First-principles data

Crystal, Space group, System, Theory, Remark, Defect density threshold for 10% suppression of κph at T = 300 K [per cm³], Defect density threshold for 50% suppression of κph at T = 300 K [per cm³]
4H-SiC, P63mc, "Ir on C's site, 4H polytype, quasi-cubic (k) C site, charge -1, Ir relaxed off the site, no free-carrier scattering, averaged over directions", HSE06 (partly with r2SCAN force constants) + T-matrix and Boltzmann transport, "the same calculation in r2SCAN missed its lab check on dopants that give free carriers; the defect's scattering is probably a little low; from a small supercell, whose images affect the defect strongly", 7.5e+17, 1.9e+19